With RPBE on r²SCAN geometries, we obtain for one impact of a neutral 50 eV Ar atom on bare (-111)-oriented monoclinic HfO2 surface (incident 30° off normal, on a line 0.55 Å from Hf 1.2 Å below the top and 1.68 Å from O 0.6 Å below the top, slab at 0 K, at peak force on the projectile) (remark: not checked against measurements; one trajectory, not a mean) a relative potential energy (reference: substrate at rest, projectile far from the surface) of 37.85 eV.